Computed values

| Crystal | Case | Functional | Remark | ¹H isotropic hyperfine coupling constant [MHz] | Smallest-magnitude eigenvalue of the ¹H hyperfine matrix [MHz] | Intermediate-magnitude principal value of the ¹H hyperfine tensor [MHz] | Largest-magnitude principal value of the ¹H hyperfine tensor [MHz] |
|---|---|---|---|---|---|---|---|
| a-InGaZnO4 (low density, 5.53 g/cc) | H atom (neighbours Zn at 1.75 Å (which has 3 O), Zn at 1.82 Å (3 O); nearest O at 2.48 and 2.60 Å) at interstitial H (charge 0; as H on metal; nearest metals Zn at 1.7 Å, Zn at 1.8 Å, Ga at 3.1 Å, Zn at 3.4 Å and Ga at 3.6 Å) | HSE06 on r2SCAN geometries | a learned potential made the glass; the structure isn't a minimum in HSE06; this form is never the stable one in HSE06 | 672 | 670 | 670 | 675 |